Simulation summary

crystal	case	theory	remark	thermochemical threshold energy at 0 K [eV]
gas-phase dissociative electron attachment e⁻ + Co(CO)(NO)(py) → Co(NO)(py)⁻ (rearranged) + CO	py: pyridine	PBE0-D3(BJ)//ωB97X-D3(BJ)	not checked against measurements	0.67
dissociative electron attachment to gas-phase Co(OAc)$_{3}$ yielding rearranged Co(OAc)$_{2}$⁻ and OAc	-	ωB97M-V//ωB97X-D3(BJ)	not checked against measurements	1.18
DD process e⁻ + Ru(CO)$_{4}$(NC5H5) → Ru(CO)$_{4}$⁻ + NC5H5⁺ + e⁻ in the gas phase	py: pyridine	ωB97M-V//ωB97X-D3(BJ)	not checked against measurements	8.45
gas-phase dissociative electron attachment e⁻ + TaO(OH)(OtBu)2 → TaO(OH)(OtBu) + OtBu⁻	-	B2GP-PLYP-D3(BJ)//ωB97X-D3(BJ)	not checked against measurements	3.51
dissociative electron attachment to gas-phase Ru(CO)$_{3}$(PH$_{3}$) producing Ru(CO)$_{2}$(PH$_{3}$)⁻ and CO	-	CCSD(T)//ωB97X-D3(BJ)	not checked against measurements; some of this molecule's thresholds have a large triples correction	0.49
the gas-phase dissociative ionization e⁻ + HfF4(PH3) → HfF3(PH3)⁺ + F + 2 e⁻	-	CCSD(T)//ωB97X-D3(BJ)	not checked against measurements	13.07
the gas-phase ion-pair formation e⁻ + Fe(CO)4(NMe3) → Fe(CO)4⁻ + NMe3⁺ + e⁻	-	ωB97M-V//ωB97X-D3(BJ)	not checked against measurements; the double hybrid and the other functionals disagree	6.83
gas-phase dissociative electron attachment e⁻ + Mg(EtCp)F → MgF + EtCp⁻	-	CCSD(T)//ωB97X-D3(BJ)	not checked against measurements	1.80
gas-phase dissociative electron attachment e⁻ + SeH(hmds) → Se(hmds) + H⁻	hmds: bis(trimethylsilyl)amido	PBE0-D3(BJ)//ωB97X-D3(BJ)	not checked against measurements	2.14
gas-phase dissociative ionization e⁻ + YCl2(NEt2) → YCl2 + NEt2⁺ (rearranged) + 2 e⁻	-	CCSD(T)//ωB97X-D3(BJ)	not checked against measurements	9.03
gas-phase dissociative electron attachment e⁻ + Pd(NH2)(hfac) → Pd(hfac)⁻ + NH2	hfac: hexafluoroacetylacetonato	PBE0-D3(BJ)//ωB97X-D3(BJ)	not checked against measurements	0.31
gas-phase ion-pair formation e⁻ + Y(NEtMe)2(OH) → Y(NEtMe)(OH)⁻ + NEtMe⁺ (rearranged) + e⁻	-	B2GP-PLYP-D3(BJ)//ωB97X-D3(BJ)	not checked against measurements	8.01